{"compound": "monoclinic HfO₂ with a fluorinated (001) face carrying bridging fluorine at an areal density of 7.6 nm⁻²", "system": "B atom (in B2H6; bonded to 3 H, and to O of the surface) of reacted B2H6 (rearranged), surface concentration Γ = 0.95 nm⁻²", "method": "r2SCAN+rVV10", "remark": "one of several forms of this termination; the surface is metastable, as it has a lower form; other products may be lower", "shortest bond length B-H [Å]": 1.20, "longest bond length B-H [Å]": 1.36, "bond length B-O (to the surface) [Å]": 1.48, "height above the adsorbate-free surface's top heavy atom [Å]": 1.3}